{"compound": "diffusion of the Si self-interstitial along the (103)[010] symmetric tilt grain boundary in C11b WSi2", "method": "r2SCAN", "remark": "not checked against measurements", "migration barrier in the easiest direction minus the bulk's, plus the segregation energy [eV]": -1.01}